Computed values

At the vdW-DF2 level, Br2 adsorbate on a clean NiAl(110) substrate (coverage 1.08 per nm², reacted: split into 2 × Br (on Al and Ni), 1 Br-Br bond opened) shows a shortest bond from adsorbate Br to surface Al of 2.49 Å. According to rev-vdW-DF2, Al(CH3CH(CH2)CH3)3Br on Al-terminated Al3Ti(110) has a shortest Br–Al bond length between adsorbate and surface of 2.53 Å, a r(Al–Br) within the adsorbate of 2.58 Å, a r_max(Al–C), adsorbate-internal bonds of 2.04 Å and a maximum C–C bond distance in the adsorbate of 1.54 Å.